Simulation summary

HSE06 gives O$_{\mathrm{i}}$ in wurtzite gallium(III) nitride (most stable geometry for each charge state) (remark: not checked against measurements) a lowest principal value of the elastic dipole (positive if it expands the crystal) (charge 0) of 7.3 eV, a middle principal value of the elastic dipole (positive if it expands the crystal) (charge 0) of 12.8 eV and a highest principal value of the elastic dipole (positive if it expands the crystal) (charge 0) of 18.9 eV. r²SCAN gives Sn on Rh's site next to a vacancy of Rh in Rh (space group Fm-3m) (in the lowest form on its migration path) (remark: the same calculation in PBEsol missed its lab check) a lowest principal value of the elastic dipole (positive if it expands the crystal) of -1.0 eV, a middle principal value of the elastic dipole (positive if it expands the crystal) of 1.4 eV and a highest principal value of the elastic dipole (positive if it expands the crystal) of 2.1 eV. DD-r²SCAN predicts that the Si$_{\mathrm{Zr}}$–F$_{\mathrm{O}}$ pair in m-zirconium dioxide (most stable geometry for each charge state) (remark: not checked against measurements) has a lowest principal value of the elastic dipole (positive if it expands the crystal) (charge +1, Fermi level at the valence band top) of -12.0 eV, a middle principal value of the elastic dipole (positive if it expands the crystal) (charge +1, Fermi level at the valence band top) of -10.4 eV and a highest principal value of the elastic dipole (positive if it expands the crystal) (charge +1, Fermi level at the valence band top) of 5.1 eV. HSE06 gives the C$_{\mathrm{Si}}$–Al$_{\mathrm{Si}}$ pair in diamond cubic silicon (space group Fd$\bar{3}$m) (most stable geometry for each charge state) a lowest principal value of the elastic dipole (positive if it expands the crystal) (charge -1, Fermi level at the valence band top) of -13.0 eV, a middle principal value of the elastic dipole (positive if it expands the crystal) (charge -1, Fermi level at the valence band top) of -13.0 eV and a highest principal value of the elastic dipole (positive if it expands the crystal) (charge -1, Fermi level at the valence band top) of -11.8 eV.